DFT (r2SCAN) predicts that an O atom (bonded to 2 Ga and 2 Zn; 3.98 Å from the defect) at interstitial H (charge -1; as a hydroxyl; nearest metals In at 2.4 Å, In at 2.5 Å, Zn at 2.6 Å, Zn at 2.8 Å and Ga at 3.1 Å) in amorphous InGaZnO4 of low density (5.24 g/cm³) (remark: not checked against measurements; a learned potential made the glass; metals trap two of the electrons, and in HSE06 such forms are almost never as stable as charge +1; includes a lasting rearrangement of the glass; without the cell's charged background, about 0.2 eV higher per unit of positive charge; with the core hole its sign may differ) has an O 1s XPS binding energy shift (initial-state approximation) referenced to the mean of all O sites in the defect-free film of -0.22 eV and an initial-state O 1s core-level shift (CLS) from the same atom's binding energy in the pristine structure of 0.15 eV.